Simulation summary

| Crystal | Symmetry | System | Method | Remark | Result |
|---|---|---|---|---|---|
| bimolecular gas-phase exchange Ti(CH$_3$)Cl$_3$ + BCl$_3$ → TiCl$_4$ + BCl$_2$CH$_3$ | - | - | transition-state theory with Eckart tunneling on PBE0-D3(BJ)//ωB97X-D3(BJ) | not checked against measurements | log10 of the rate constant in cm³ molecule⁻¹ s⁻¹ (100 °C, high-pressure limit) -25.7; log10 of the rate constant in cm³ molecule⁻¹ s⁻¹ (200 °C, high-pressure limit) -23.6; log10 of the rate constant in cm³ molecule⁻¹ s⁻¹ (300 °C, high-pressure limit) -22.1; log10 of the rate constant in cm³ molecule⁻¹ s⁻¹ (400 °C, high-pressure limit) -21.1 |
| NH$_2$NH adsorbed on the Ru(0001) surface precovered with 5.9 × 10^14 Cl atoms/cm² | - | 1.02 nm² cell | optB88-vdW//rev-vdW-DF2 | the same calculation in rev-vdW-DF2 missed its lab check on clean surfaces | formation energy (against NH3(g) and H2(g)) 0.40 eV; change in adsorption energy from the clean surface (positive if weaker) 0.32 eV |
| rock-salt MgO | - | $\mathrm{Nb_{Mg}}$ center, charge 0, spin 3/2, about Oh symmetry, nucleus: Nb with 6 O at 2.21 Å, part of the defect and with the most spin | r2SCAN on HSE06 geometries | - | net spin on the atom (in its Voronoi cell) 2.184 electrons |
| α-Ga2O3 (R-3c) with Sn on 3.12% of the Ga sites (1.3×10²¹ cm⁻³) | - | periodic array of neutral dopants, at the undoped r2SCAN lattice, no spin-orbit coupling | TASK on r2SCAN geometries | not checked against measurements | Fermi level above the conduction band edge (undoped host with as many electrons in jellium) 1.214 eV |
| InAs (110) surface, otherwise clean | - | reaction SiH3* → SiH2* + H* (decomposition of an adsorbed fragment; the group's H moves to a surface In atom that is two bonds from its site, and its Si atom bonds to a surface As atom that is bonded to its site) at two bonded surface atoms (In-SiH3 and As-H), 1.57 nm² cell | r2SCAN+rVV10 | this method missed its lab check on barriers | activation barrier 1.54 eV; reverse barrier 0.66 eV |
| 1T-HfS2 | P-3m1 | interstitial Pd | r2SCAN+rVV10 | - | distance from the Pd atom to its nearest neighbour, S (charge +1) 2.51 Å; distance from the Pd atom to its nearest neighbour, S (charge 0) 2.36 Å |
| FE Hf$_{0.5}$Zr$_{0.5}$O$_2$(111) (Pca2_1) between (111)-oriented rhodium plates with no voltage across them | - | 6 cation planes thick, ordered alloy, fcc Rh strained to fit the film, abrupt single-domain model, polarization counted from cubic fluorite, with 1/2 O added for each outermost cation at its top interface, polarized toward the top interface | LDA on r2SCAN+rVV10 geometries | not checked against measurements; includes any change in the interface's reconstruction | energy change from the stoichiometric interface (relative to O2 at 0 K, uncorrected) -2.73 eV per O added |
| KTaO3 | Pm-3m | cubic perovskite structure, in tension along [110], other stresses relaxed | HSE06 on r2SCAN geometries | past the first instability in r2SCAN; on a coarse k-mesh that may miss the band edges | band gap (at r2SCAN's highest stress) 0.17 eV |